compound; system; method; remark; E_B for H relative to H_i 1.8 Å into a-Si3N4 (E_F at GaN midgap, E_B > 0 bound) [eV]; E_b,H (positive if bound) w.r.t. interstitial H 1.8 Å into amorphous Si3N4 at E_F = E_C(GaN) [eV]
N vacancy plus H close to the interface between Si3N4 and a polar face of GaN; 5.1 Å into amorphous Si3N4 from interface 1 (Ga face, (0001), of GaN); r2SCAN meta-GGA; "one site in one model; includes a wider rearrangement of the stack; the passivant doesn't stay bonded at the defect; its rebonding leaves an atom further out short of a bond; its depth differs with its charge; not checked against measurements"; -0.36; 0.04